Computed values

IrCo5 [P-62m], (10-10) surface, 11.3 Å film | DFT (r2SCAN) | work function: 4.47 eV
Nb6CrGa2 [No. 157], Ge substituting for Ga, 1/6 substitution | hybrid DFT (HSE06) | density of states within about 0.4 eV of the Fermi level: 0.639 states/eV per atom
Ga2AlAsSb2 [P2], Sn substituting for Sb (site 3 of 3), 1 in 8 | hybrid DFT (HSE06) (remark: doubtful: it includes the strain energy of another functional's geometry) | substitution energy: 1.14 eV
BaSrIn, slab cut parallel to the (110) plane, about 14 Å thick, with calcium in place of the outermost barium | HISS | density of states within about 0.2 eV of the Fermi level: 1.114 states/eV per atom
Cd2HgZn3Se6 [No. 8], Cl substituting for Se (next to 1 Cd, 2 Hg and 1 Zn), 1/18 substitution | PET-OMat-S (machine-learned potential) | substitution energy: -0.42 eV
MnAt2 [C2/m], neutral Mn-on-At antisite, 36-atom cell | B3PW91 | net spin moment of the cell: 4 μB | largest spin moment on one atom: 4.513 μB
PtNi2Ge4(0001) [No. 166], d_slab = 16.9 Å | r²SCAN-L | density of states within about 0.2 eV of the Fermi level: 0.360 states/eV per atom
Rb2ReI6 [No. 225] | hybrid DFT (HSE06) (remark: not the ground state) | formation energy: -0.91 eV/atom
YNb2B6(10-10) [No. 191], d_slab = 14.1 Å | DFT (PBEsol) | work function: 5.03 eV
ScZr12Zn3 [No. 123], Hf substituting for Zr (site 3 of 5), 1/24 substitution | SOGGA | density of states within about 0.4 eV of the Fermi level: 1.079 states/eV per atom
SrPd2GaSn [P4/nmm], (100) surface, 6.9 Å film | DFT (PBEsol) | density of states within about 0.2 eV of the Fermi level: 0.633 states/eV per atom
TiRuAl5 [No. 123], neutral Ru antisite on the Al site (11-fold site), calculated in a cell of 28 atoms | mBEEF | density of states within about 0.4 eV of the Fermi level: 0.453 states/eV per atom
TiTaNb2N4(110) [No. 99], d_slab = 10.8 Å | DFT (PBEsol) | density of states within about 0.2 eV of the Fermi level: 0.458 states/eV per atom
MoRuGe [No. 187] | DFT (PBEsol) | elastic constant C13: 95.16 GPa | elastic constant C33: 494.6 GPa | elastic constant C44: 76.26 GPa | Poisson's ratio (Hill average): 0.324 | longitudinal speed of sound in a polycrystal: 6.124 km/s | transverse speed of sound in a polycrystal: 3.126 km/s
ErV2Ga4 [No. 139] | DFT (r2SCAN) | magnetic moment: 0.44 μB/atom
Sr2HfS4(100) [No. 55], d_slab = 7.3 Å | PET-MAD-S 1.6 (machine-learned potential) | surface energy: 0.98 J/m2